Computed values

Compound & Symmetry & Functional & Remark & Result & measured \\
\hline
Al4AsSb3 & #215 & PBE+D3(BJ) & doubtful & average high-frequency dielectric constant 11.45; mean long-wavelength refractive index 3.384 & - \\
K5NaAu2O2 & #139 & DFT (PBEsol) & doubtful & average high-frequency dielectric constant 4.979 & - \\
NaLiSe & #216 & DFT (PBE) & - & average high-frequency dielectric constant 4.070; mean long-wavelength refractive index 2.017; ne − no 0.000 & - \\
HfTi2Si3C6 & #157 & DFT (PBE) & doubtful & average high-frequency dielectric constant 12.99; mean long-wavelength refractive index 3.604 & - \\
Rb3TaO8 & #121 & DFT (PBEsol) & - & average high-frequency dielectric constant 2.787; mean long-wavelength refractive index 1.669; ne − no 0.007 & - \\
zincblende AlN & - & DFT (PBE) & - & average high-frequency dielectric constant 4.618; mean long-wavelength refractive index 2.149; ne − no 0.000 & electronic permittivity = 4.2 (zinc blende); AlN (P63mc): refractive index = 2.15 (at 413.3 nm) \\
rock-salt MgS & Fm-3m & DFT (PBE) & - & average high-frequency dielectric constant 5.375 & electronic permittivity = 5.11 (rock-salt) \\
Zr3TiO8 & #121 & DFT (PBEsol) & - & average high-frequency dielectric constant 5.796; mean long-wavelength refractive index 2.408; ne − no -0.147 & - \\
monoclinic YNbO4 & - & DFT (PBE) & - & average high-frequency dielectric constant 4.764; mean long-wavelength refractive index 2.183 & - \\
ScGaAl2N4 & #25 & DFT (PBEsol) & - & average high-frequency dielectric constant 7.311 & - \\
Ga2Te2S & #9 & DFT (PBE) & doubtful & average high-frequency dielectric constant 8.968; mean long-wavelength refractive index 2.995 & - \\
ZrTiO4 & #119 & DFT (PBEsol) & - & average high-frequency dielectric constant 5.606 & - \\
RbKZn2F6 & #225 & PBE+D2 & - & average high-frequency dielectric constant 2.422; mean long-wavelength refractive index 1.556; ne − no 0.000 & - \\
B3 AlAs & - & DFT (PBE) & - & average high-frequency dielectric constant 9.560; mean long-wavelength refractive index 3.092; ne − no 0.000 & electronic permittivity = 8.16 (sphalerite, extrapolated to high frequency), refractive index = 3 (at 900 nm) \\
Zn3CdTe4 & #215 & DFT (PBEsol) & doubtful & average high-frequency dielectric constant 9.255; mean long-wavelength refractive index 3.042 & - \\
NaBiTiSnO6 & #146 & DFT (PBEsol) & - & average high-frequency dielectric constant 6.053; mean long-wavelength refractive index 2.460; ne − no -0.218 & - \\